First-principles data

According to r2SCAN+rVV10, orthorhombic PdS2 (Pbca) has a sliding energy barrier of 6.89 meV/Å² and an interlayer sliding barrier (at the harder gap if there are two) of 6.89 meV/Å².